Simulation summary

scalar-relativistic ωB97M-V gives an isolated neutral Ar–Cd atom pair (lowest-lying state found, measured from the free-atom dissociation limit) (remark: not checked against measurements) an interatomic potential at 3.5 Å of 0.020 eV.
rev-vdW-DF2 gives the reaction BOCH(CH2N(CH3)2)(CH3)* → dmap* + B* on Ni(111) (dmap: 1-dimethylamino-2-propoxide) (remark: this method missed its lab check) a reaction barrier measured from the adsorbed reactant of 2.34 eV.
HISS gives Si4O5N2/Si(001) interface with a nearby oxygen vacancy (0.3 Å into the amorphous Si4O5N2 from interface 1, total charge 0, reaction: Si-Si + H2O → Si-OH + H-Si) (remark: one path at one site in one model; an end point may not be fully relaxed; more than one step, with one saddle converged; the path dips below its end; not checked against measurements) a reverse activation energy of 1.09 eV.
r²SCAN + transition-state theory with a kT/h prefactor predicts that a regular O atom near the interface of amorphous HfO2 on amorphous In3GaZn2O8 (6.4 Å into the amorphous In3GaZn2O8 from interface 1, total charge +1, reaction: O-H → H on another O, sought towards the channel's middle) (remark: one path at one site in one model; may include a change elsewhere in the stack; not checked against measurements) has a base-10 logarithm of the zero-point-corrected forward rate in s⁻¹ at 125 °C of 10.7 and a base-10 logarithm of the zero-point-corrected forward rate in s⁻¹ at 400 °C of 11.8.
LAK + Landauer transport predicts that Ti at the (10-12)[1-210] symmetric tilt grain boundary in hcp Ru (substituting for Ru, 1.46 solute atoms per nm²) (remark: the same calculation in r2SCAN missed its lab check on pure metals' clean boundaries; may not be converged) has a RA_doped − RA_clean of 0.017 fΩ m², a resistance–area product (RA) of 0.567 fΩ m², a mean electron reflection probability of 49.8 % and an area-normalized Landauer conductance of 0.8785 ×10¹⁵ S/m².
transition-state theory on optB88-vdW//r²SCAN+rVV10 predicts that the reaction O-[C3H9Si]* + Zr(NMe2)4 → O-Zr(NMe2)3* + [C3H9Si]NMe2 (Zr(NMe2)4 = tetrakis(dimethylamido)zirconium) at a full inhibitor layer of (dimethylamino)trimethylsilane (bound by SiMe3(NMe2) + H* → SiC3H9* + C2H7N; 3.0 per nm²), less one molecule per cell, on hydroxylated monoclinic ZrO2(-111), with 4.5 bridging OH per nm² (1.33 nm² cell, gas at 10 Pa) (remark: not checked against measurements; from a constrained structure, not a true saddle; the top may be a constrained point on the way into the layer; with estimated vibrations) has a log10 of the first-order rate constant for reaction of the adsorbed species, in s⁻¹, at 250 °C of -1.2.
LAK on r²SCAN geometries gives Sc-substituted ZnO (P63mc, Zn-site dopant fraction 6.25%, dopant concentration 2.6×10²¹ cm⁻³) (periodic charge-neutral doping, pristine r2SCAN lattice constants, SOC not included) (remark: not checked against measurements) an electron Fermi energy referenced to the conduction band edge of 1.674 eV.
ωB97M-V//ωB97X-D3(BJ) gives gaseous GeCl3(NEtMe) (name: trichloro(ethylmethylamino)germane) (remark: not checked against measurements) a VIE of 8.99 eV, an EA_ad of 1.38 eV and a vertical detachment energy of the anion of 3.12 eV.
DFT-LDA predicts that polar orthorhombic Hf0.75Zr0.25O2 (S.G. 29, Pca21), 1.56% O site vacancies, uncompensated (stress-free, single Hf24Zr8O63 special quasirandom structure, collective polarization reversal through the Pbcm intermediate with oxygen crossing the cation planes) (remark: the same calculation in r2SCAN+rVV10 missed its lab check; real films switch at far lower fields) has an intrinsic coercive field from max. dE/dP along the path, forward switching of 17.5 MV/cm and an intrinsic E_c from the steepest slope of the path (backward) of 17.6 MV/cm.
transition-state theory on rev-vdW-DF2//r²SCAN+rVV10 gives the reaction Si3H8(g) + H* → SiH3* + Si2H6(g) (exchange with a surface group; the molecule's Si atom gives one of its own H atoms to the leaving group, and takes the surface's) at a surface Ge atom next to Si on H-terminated Si(001)-(2×1) (surface supercell of 2.36 nm²) (remark: not checked against measurements) a log10 of the rate constant in s⁻¹ from the adsorbed state at 800 °C of 5.3 and a log10 of the rate constant in s⁻¹ from the adsorbed state at 1000 °C of 6.4.
ωB97M-V//r²SCAN+rVV10 gives the reaction Zn(HCOO)* + Cl* + HCOOH(g) → Zn(HCOO)2* + HCl(g) at a top Zn atom (originally bonded to 4 Cl) on δ-ZnCl2 cut to expose its (100) plane (cell area 1.82 nm²) (remark: not checked against measurements) a ligand-uptake reaction energy of 0.24 eV.
HSE06-D3//r²SCAN+rVV10 gives SiF2 adsorbed on Si(111), with one H on each top Si atom (coverage 0.87 per nm², intact) (remark: not checked against measurements) an adsorption energy E_ads (negative = exothermic) of -0.35 eV.
PBEsol on HSE06 geometries gives In on Zn's site next to a vacancy of Zn in wurtzite ZnO (P63mc) (charge +1, spin 1, about Cs symmetry, nucleus: Zn with 4 O at 1.94 to 2.00 Å, 2.0 Å from the atom with the most spin, mean of 2 alike, the higher in isotropic coupling's size of 2 such) (remark: the isotropic part lacks core polarization) an a_iso(⁶⁷Zn) of -7.95 MHz and a ⁶⁷Zn anisotropic hyperfine constant b (A∥ = a + 2b) of -1.14 MHz.
ωB97M-V//r²SCAN+rVV10 predicts that BuOH adsorbed on α-cristobalite SiO2(101) with 2.4 OSiMe3 and 2.4 OH per nm² (intact molecule, surface coverage 0.61 nm^-2) (remark: not checked against measurements; one of several forms of this termination) has an adsorption energy E_ads (negative = exothermic) of -0.92 eV.
ωB97X-D3(BJ) gives an intermediate of the gas-phase ligand exchange MoO2I2 + AlCl3 → MoO2ClI + AlCl2I (singlet, with both the old and the new bonds) an Al-I internuclear distance for the bond formed in going from reactants to products of 2.60 angstrom and a bond order (Mayer) of the Al–I bond formed on going from reactants to products of 0.64.
HSE06 ΔSCF on r²SCAN+rVV10 geometries gives a surface Al atom (bonded to 5 O, and to Br of the adsorbate; 2.0 Å below the adsorbate-free surface's top heavy atom) beside intact adsorbed HfBr4 on Al2O3 (amorphous, 7.2 surface OH per nm²) (adsorption density 0.90 nm⁻²) (remark: its lab check passed, but had no case like this; one small patch, and a learned potential made the glass; the surface is metastable, as it has a lower form; its calibration, in a metal, may not carry over; a bond of the surface opens) an Al 2p3/2 core-electron binding energy (CEBE) from the adsorbate-free substrate's vacuum level on a scale anchored to one measured line of 79.69 eV.